| Formula | Space group | Case | Functional | Remark | Result | experiment |
|---|---|---|---|---|---|---|
| (100)-oriented orthorhombic AlB2N2P surface | Imm2, No. 44 | 5.3 Å slab | PBE+D3 | - | ionization energy 4.52 eV | - |
| (110)-oriented tetragonal RuIrSi2 surface | P4/mmm, No. 123 | 14.8 Å slab | DFT-PBEsol | - | calculated band gap 0.00 eV | - |
| PtSSe | P21/m | sheet, 2 layers | PBE+D3(BJ) | - | EA 4.67 eV | - |
| monoclinic TaWTe4 | Cm, No. 8 | freestanding sheet, 2-layer slab | DFT-r2SCAN | - | vacuum work function 4.99 eV | - |
| (110)-oriented orthorhombic CoNi2Cu surface | Pmm2, No. 25 | 8.0 Å slab | DFT-PBEsol | - | vacuum work function 5.14 eV | - |
| MgZn3S4 | P3m1 | (11-20) surface, 9.6 Å film | RPBE | - | ionization energy 6.12 eV | - |
| hexagonal MoSSe | P6_3mc, No. 186 | freestanding sheet, 2-layer slab | DFT (LDA) | doubtful | EA 3.90 eV | - |
| ScTaInC | P-6m2 | - | DFT-PBE | - | DOS near EF (about ±0.4 eV) 0.374 states/eV per atom | - |
| tetragonal YInN2 | P4/mmm, No. 123 | - | RPBE | - | calculated band gap 0.00 eV | - |
| tetragonal HZO (HfZrO4) | P-42_1m, No. 113 | (001) facet, 19.3 Å slab | DFT-PBE | - | ionization energy 5.54 eV | - |
| strontianite (strontium carbonate) | Pnma, No. 62 | - | DFT-PBE | - | enthalpy of formation -2.32 eV/atom | formation enthalpy = -1218 kJ/mol (strontianite, 298 K) |
| trigonal In3PSb2 | P3m1, No. 156 | Pb substituting for In (Pb_In) (next to 4 Sb), 1 of 12 replaced | optB88-vdW | doubtful: it includes the strain energy of another functional's geometry | substitutional energy 0.84 eV | - |